Na6AlB26N26H6(BH4)3 (P3) by r2SCAN+rVV10 -> formation energy -1.00 eV/atom
Cs3Al2H3F6 (R-3c) by r2SCAN+rVV10 -> formation energy -2.54 eV/atom